Computed values

r²SCAN predicts that P on a Ni site at the Σ7 (321)[-111] symmetric tilt grain boundary of CsCl-structured NiAl (substitutional at the most compressed Ni site, one solute per 0.92 nm²) (remark: not checked against measurements; the solute relaxes over 1 Å off that site) has a bulk-to-segregation-site energy difference for the solute, substitutional in bulk NiAl as reference (negative = exothermic segregation) of -1.15 eV.